Simulation summary

| Formula | System | Theory | Remark | Thermochemical threshold energy at 0 K [eV] |
|---|---|---|---|---|
| IrCl2⁻ + H dissociation channel of electron attachment to an isolated IrHCl2 molecule | - | B2GP-PLYP-D3(BJ)//ωB97X-D3(BJ) | not checked against measurements | -0.38 |
| the gas-phase dissociative ionization e⁻ + CF3CF=CH2 → CF3⁺ + CH2=CF + 2 e⁻ | parent molecule: 2,3,3,3-tetrafluoropropene | PBE0-D3(BJ)//ωB97X-D3(BJ) | - | 13.47 |
| TaFCl2⁻ + F dissociation channel of electron attachment to an isolated TaF2Cl2 molecule | - | B2GP-PLYP-D3(BJ)//ωB97X-D3(BJ) | not checked against measurements | 4.64 |
| the gas-phase dissociative electron attachment e⁻ + PtOCl2 → PtOCl⁻ + Cl | - | ωB97M-V//ωB97X-D3(BJ) | not checked against measurements; a ground state's spin is unsure | -1.49 |
| gas-phase dissociative ionization e⁻ + AlMe(OSiH3) → Al(OSiH3)⁺ + CH3 + 2 e⁻ | - | ωB97M-V//ωB97X-D3(BJ) | not checked against measurements | 10.24 |
| the gas-phase ion-pair formation e⁻ + InMe2(NiPr2) → InMe2⁻ + NiPr2⁺ (rearranged) + e⁻ | - | ωB97M-V//ωB97X-D3(BJ) | not checked against measurements | 6.55 |
| electron-induced loss of a singly charged hydrogen cation from gas-phase CH2(SiH3)2 leaving neutral SiH3CH2SiH2 and 2 free electrons | parent molecule: 1,3-disilapropane | CCSD(T)//ωB97X-D3(BJ) | not checked against measurements | 17.50 |
| the gas-phase ion-pair formation e⁻ + nOctSH → CH2CH2CH2CH2CH2CH2SH⁻ (rearranged) + C2H5⁺ + e⁻ | parent molecule: 1-octanethiol | ωB97M-V//ωB97X-D3(BJ) | not checked against measurements | 9.17 |